Calculated properties

| crystal | space group | case | theory | remark | result |
|---|---|---|---|---|---|
| monoclinic ZrO2 | P21/c | Fe on Zr's site, net spin 5 μB at charge +1 and 4 μB at charge 0 | DFT (r2SCAN) | the spin is unsure; the host also self-traps holes; from an extrapolated curve; such barriers missed their lab check, and real ones can be far lower | classical capture barrier from the configuration-coordinate curves (hole capture at charge 0) 0.18 eV; Marcus capture barrier (hole capture at charge 0) 0.20 eV |
| solution-phase Si-Si bond oxidation of Si(SiH3)(OH)2-SiH3 (Si cluster model, oxidizer: Cl2, solvent: water) | - | 3 further explicit waters, etchant at 1 mol/L, one-step oxidation | ωB97M-V/SMD//B3LYP-D4 | this method missed its lab check | Gibbs energy barrier at 25 °C (largest rise from the reactants or any minimum reached first) 68.9 kJ/mol; log10 of the Eyring rate per bond in s⁻¹ (25 °C, 1 mol/L of etchant) 0.7; log10 of the second-order Eyring rate constant per bond in L mol⁻¹ s⁻¹ (25 °C, dilute limit) 0.7 |
| amorphous indium gallium zinc oxide with an atomic ratio of In:Ga:Zn = 3:1:1 | - | O atom (bonded to 2 Ga and 1 Zn; 2.70 Å from the defect) at interstitial H (charge -1; as a hydroxyl; nearest metals Ga at 2.4 Å, Ga at 2.4 Å, In at 3.0 Å, In at 3.0 Å and Zn at 3.3 Å) | DFT (r2SCAN) | not checked against measurements; a learned potential made the glass; metals trap two of the electrons, and in HSE06 such forms are almost never as stable as charge +1; includes a lasting rearrangement of the glass; without the cell's charged background, about 0.2 eV higher per unit of positive charge; with the core hole its sign may differ | initial-state O 1s binding-energy shift (relative to its element's mean in the defect-free film) -0.07 eV; initial-state O 1s binding-energy shift (relative to the same atom without the defect) -0.37 eV |
| hafnon (HfSiO4) | - | cobalt-for-hafnium substitution, charge +1, spin 3, about C1 symmetry | DD-PBE0 on HSE06 geometries | a lower, rearranged state exists; the ground state is unsure | net spin on all the Co atoms 3.25 electrons; net spin on all the Hf atoms -0.02 electrons; net spin on all the O atoms 2.77 electrons; net spin on all the Si atoms 0.00 electrons |
| CHCNH2 adsorbed on Al/Cu-terminated η2-CuAl(001) (axes b < c < a) | - | - | rev-vdW-DF2 | - | shortest bond from adsorbate C to surface Al 2.08 Å; C-H bond length within the adsorbate 1.11 Å; C-C bond length within the adsorbate 1.42 Å; C-N bond length within the adsorbate 1.34 Å; N-H bond length within the adsorbate 1.02 Å |
| RuSi | #221 | Ni solute, rich limits set by the pure elements or spontaneous vacancies, ignoring other compounds | RPBE on r2SCAN geometries | not checked against measurements | equilibrium activation energy of diffusion as an interstitial, from its most stable site (Ru-rich) 5.19 eV; equilibrium activation energy of diffusion as an interstitial, from its most stable site (Si-rich) 5.44 eV |
| amorphous SiC:H dielectric whose H atomic fraction is 42% (represented by Si40C44H60) | - | reaction Si-Si + CH3OH → Si-OCH3 + H-Si of one molecule with one Si-Si bond, at one 2.47 Å bond picked as typical, with the attacked Si bonded to 3 C and 1 Si, and the leaving Si to 3 C and 1 Si at angles of 101°, 110° and 119° to the bond | r2SCAN on r2SCAN+rVV10 geometries | the same calculation in r2SCAN+rVV10 missed its lab check on reaction energies; the glass is a bond-switching model | reaction energy (from the free gas and the empty glass, negative if favourable) 0.82 eV |
| the aqueous equilibrium [TeO(H3SiO4)(OH)4]⁻ + H4SiO4 ⇌ [TeO(H3SiO4)2(OH)3]⁻ + H2O | - | ligand, in any protonation state: silicate | PBE0-D3(BJ)/SMD//B3LYP-D4 with 12 explicit outer waters | not checked against measurements, and ωB97M-V/SMD's mean absolute error on binding constants is 2.5 log units | log10 of the equilibrium constant at 25 °C 2.2 |
| hydroxylated h-La2O3(0001) (10.0 OH nm⁻²) | - | band of the bend of OH bonded to two La and Mo (the lower in wavenumber of 2 such; one mode per cell) at the reacting site after the step O-H* + MoO2Cl2 → O-MoO2Cl* + HCl, 1.2 nm² cell | DFT (PBEsol) | not checked against measurements; one of several forms of this termination; the product may have lower forms | infrared intensity (per cell, field normal to the surface) 1.2 km/mol |
| the gas-phase silylation Rh(Me-amd)(CO)2 + Si2H6 → Rh(SiH3)(CO)2 + SiH3N(C(CH3)(NCH3))(CH3) | - | Me-amd: N,N'-dimethylacetamidinate | PBE0-D3(BJ)//ωB97X-D3(BJ) | not checked against measurements | reaction enthalpy at 298 K 31.6 kJ/mol |
| periodic bulk crystal of ZnF2 | P42/mnm | etch reaction ZnF2(s) + CF3COOH(g) → ZnF(CF3COO)(g) + HF(g) | rev-vdW-DF2//r2SCAN+rVV10 | only r2SCAN+rVV10 has a lab check's verdict | overall reaction energy per atom removed 2.12 eV |
| wurtzite GaN | P63mc | Ca on Ga's site, charge 0, spin 1/2, about Cs symmetry, nucleus: N with 4 Ga at 1.93 to 1.96 Å, 2.89 Å from the atom with the most spin, mean of 2 alike | r2SCAN on HSE06 geometries | - | quadrupole coupling eQVzz/h of ¹⁴N 0.30 MHz; net spin on the atom (in its Voronoi cell) 0.066 electrons |
| the first transition state in the aqueous cleavage of the Si-N bond of SiF3-NHSiF3 (a cluster model of silicon nitride) by H3PO4 | - | 3 further explicit waters, etchant at 1 mol/L, associative path; at this point: Si-O forms and 2 H transfers | ωB97M-V/SMD//B3LYP-D4 | - | Si-N Wiberg bond order (bond to the leaving group) 0.79; intrinsic atomic orbital charge on the central Si 2.07 e; intrinsic atomic orbital charge on the leaving N -1.23 e; Si-O Wiberg bond order (forming bond) 0.10 |
| cubic In2O3 | - | yttrium-for-indium substitution, on the In site with 6 O neighbours at a mean 2.19 Å, net spin 1 μB at charge +1 and 0 μB at charge 0 | DD-r2SCAN + one-dimensional multiphonon theory with HSE06 coupling | other routes probably dominate; such values missed their lab check badly, and real capture can be far faster | direct multiphonon capture cross-section at 300 K (electron capture at charge +1) 1.7e-23 cm² |
| cubic Y2O3 | #206 | calcium-for-yttrium substitution, on the Y site with 6 O neighbours at a mean 2.28 Å, net spin 1 μB at charge 0 and 0 μB at charge -1 | HISS | the same atoms are lower as another defect; the host also self-traps holes; such values missed their lab check | vertical photoionization energy (hole release from charge 0) 2.61 eV |
| amorphous Ga2O3 | - | O atom (bonded to 3 Ga at 1.87 to 1.93 Å), defect-free, quenched sample 7 | LAK on r2SCAN geometries | such values missed their lab check; a learned potential made the glass | quadrupole coupling C_Q of ¹⁷O 4.86 MHz |